Computed values

According to r2SCAN+D3(BJ), AgBr2Cl2Cs2Li [Pmm2] (remark: doubtful: the cell and its end members may not have kept one structure) has a mixing energy relative to Cs2LiAgBr4 and Cs2LiAgCl4 in the P4mm structure of 10.13 meV/atom.
At the vdW-DF-cx level, AgBrCl3Cs2Li [Pmm2] (remark: doubtful: it includes the strain energy of another functional's geometry) shows a mixing energy relative to Cs2LiAgBr4 and Cs2LiAgCl4 in the P4mm structure of 7.406 meV/atom.